formula, symmetry, case, method, result
Na2CdPb, F-43m, "(110) surface, 8.0 Å film", r2SCAN meta-GGA, density of states within about 0.2 eV of the Fermi level 0.398 states/eV per atom
(001) monoclinic Hf3S4 surface, C2/m, 11.2 Å slab, DFT (PBE), density of states within about 0.2 eV of the Fermi level 0.459 states/eV per atom
LiNiP2O7, C2, -, r2SCAN meta-GGA, lattice constant a 6.568 Å; lattice constant b 7.896 Å; lattice constant c 4.442 Å
BaZrO2, R3m, "(11-20) surface, 7.5 Å film", DFT (PBE), mean distance to the nearest neighbour 2.133 Å; distance between the film's outermost nuclei 6.536 Å; shortest distance between two atoms 1.932 Å